Computed values

adsorbed Cl atom on the Si-terminated CoSi2(111) surface precovered with 3.6 N(CH3)2/nm², 1.12 nm² cell by rev-vdW-DF2 => shortest bond from adsorbate Cl to surface Si 2.21 Å